Computed values

1. α-cristobalite SiO2(101) with 4.9 single silanols per nm², band of the symmetric C-H stretch of CH3 bonded to Si (3 modes per cell) at the reacting site before the step O-SiMe3* + AlCl3 → O-AlCl2* + SiMe3Cl (earlier: SiMe3(NMe2) binds at O-H and loses NMe2 as HNMe2), 1.6 nm² cell: rev-vdW-DF2 (remark: not checked against measurements) out-of-plane IR intensity per cell 2.5 km/mol
2. bulk crystalline W(C5H4tBu)2H2, hypothetical molecular crystal built by substitution into the Mo analogue's structure, P-1, 2 f.u. per primitive cell: r2SCAN+rVV10//rev-vdW-DF2 (remark: the same calculation in rev-vdW-DF2 missed its lab check on differences between like compounds) sublimation enthalpy ΔH_sub at 298 K 121.2 kJ mol⁻¹
3. an O vacancy near the interface of Al2O3 on Ge(001), 2.5 Å into the amorphous Al2O3 from interface 1, the upper (001) face of Ge against Al2O3, total charge +1, reaction: H in the O vacancy → the vacancy + H on a nearby anion: r2SCAN + harmonic transition-state theory (remark: one path at one site in one model; more than one step, with one saddle converged; only H's modes are counted, with one too many at the saddle; no tunnelling; not checked against measurements) ratio of forward rate constants for H and D, kf(H)/kf(D), at 125 °C 0.6, ratio of forward rate constants for H and D, kf(H)/kf(D), at 400 °C 0.8, kinetic isotope effect on the reverse rate constant, kH/kD, at 125 °C 1.5, kinetic isotope effect on the reverse rate constant, kH/kD, at 400 °C 1.3
4. third transition state in the aqueous cleavage of the Si-Si bond of SiH(OH)2-SiH3 (a cluster model of silicon) by OH⁻ with N(CH3)4⁺, 3 further explicit waters, etchant at 1 mol/L, its parts already together, associative path; at this point: H transfer: B3LYP-D4/C-PCM d(Si–Si) for the bond to the leaving group 4.158 Å, abs(ν_imag) 1105 1/cm
5. pristine (110) face of NiAl, ordered monolayer of the phosphonic acid C11H26NO3P (R-PO(OH)2 → RPO3H* + ½ H2, R = 11-aminoundecyl), 2-molecule cell, 3.46 molecules/nm²: optB88-vdW on rev-vdW-DF2 geometries (remark: not checked against measurements; noisy by about 0.05 eV) work function of the bare surface 4.90 eV
6. elementary step HCOOH* → HCO* + OH* on Rh(111) at an F precoverage of 9.9 nm⁻², surface cell area 1.01 nm²: optB88-vdW//rev-vdW-DF2 (remark: not checked against measurements) ΔEr (each adsorbed species calculated separately) 1.13 eV
7. Ge(100)-(2×1), with one H on each dimer atom, after replacing 1.6 H per nm² by F, reaction H(surface) + HF(g) → F(surface) + H2(g), 1.28 nm² cell: rev-vdW-DF2//r2SCAN+rVV10 (remark: r2SCAN+rVV10 missed its lab check on metals) mean energy change of the reaction on going from zero to this coverage -0.39 eV, average reaction energy from 0.8 per nm² to this coverage -0.40 eV
8. amorphous In-Ga-Zn-O (In:Ga:Zn = 3:1:1), O atom (bonded to 2 In and 1 Ga at 1.86 to 2.18 Å) (the higher in coupling of 2 such), undefected host, quenched structure no. 5: HSE06 on r2SCAN geometries (remark: such values missed their lab check; a learned potential made the glass) ¹⁷O quadrupolar coupling constant C_Q 5.23 MHz